DFT results

Task: estimate the DFT-r2SCAN result for monoclinic CrFeSb$_{4}$ (P2/m, monoclinic).
Answer: atomic volume 22.0 Å³/atom

Q: What does HSE06+D3 give for Cu2ZnGeO4 (Pc)?
A: The atomic volume is 11.7 Å³/atom.

Task: estimate the VASP (PBEsol) result for Ga-doped Si (3×10¹⁶ cm⁻³) under a strain of +0.6% (remark: the next with an even envelope).
Answer: energy splitting to the next level 30.0 meV

Q: What does r2SCAN+rVV10 give for the (110) facet of cubic Hf$_{2}$ReAu (Fm$\bar{3}$m, cubic)?
A: The surface energy per unit area is 2.23 J m-2.